Simulation summary

r2SCAN predicts that hexagonal RhB has a depth of absorption at 30.4 nm by TDDFT of 12.9 nm, a depth of absorption at 58.4 nm by TDDFT of 5.7 nm, a reflectance at 30.4 nm by TDDFT of 1.82 % and a reflectance at 58.4 nm by TDDFT of 26.7 %.
r2SCAN predicts that ZrSBr in Pmmn has a width of the clear window above the lowest plasmon of 0.26 eV, a width of the hyperbolic range of photon energy of 1.91 eV, a chroma C* of 21, a lightness L* of 60, a redness a* of 20 and a yellowness b* of 5.